cubic Co2NbSb (space group Fm-3m)
functional: rMGGAC
magnetic moment per atom: 1.0 μB/atom

hexagonal AlCr2Ta2C3 (space group P6_3/mmc)
functional: LDA
magnetic moment per atom: 0.1 μB/atom

Pd3Co2AgIn2 (space group R3m)
functional: HSE06
magnetic moment per atom: 0.6 μB/atom

rhombohedral Ag2Co3Ti2 (space group R3m)
functional: r2SCAN
magnetic moment per atom: 0.7 μB/atom

La2FeZnO6 (space group R-3)
functional: HSE06
remark: doubtful: the run may have ended in a false, metastable or unconverged electronic or spin state
magnetic moment per atom: 0.2 μB/atom

orthorhombic PdPt3Fe4 (space group Pmmm)
functional: r2SCAN+SOC
magnetic moment per atom: 1.8 μB/atom

orthorhombic Ni3Cr (space group Pmmm)
functional: PBEsol
magnetic moment per atom: 0.1 μB/atom

hexagonal Co3Ir (space group P-6m2)
functional: LDA
remark: not the ground state
magnetic moment per atom: 1.1 μB/atom

tetragonal NiFe2B (space group I-4), uniaxially strained by +1% along [001]
functional: HSE06
magnetic moment per atom: 1.6 μB/atom

monoclinic MnHgBr6 (space group C2/m)
functional: HSE06
magnetic moment per atom: 0.4 μB/atom

tetragonal Fe3Ta2Zr (space group P4/mmm), alternating spin-up and spin-down (110) planes
functional: r2SCAN+SOC
magnetic moment per atom: 0.0 μB/atom

monoclinic Fe2CrTe4 (space group Cm), in the unit cell of CrV2Te4
functional: PBEsol
magnetic moment per atom: 0.3 μB/atom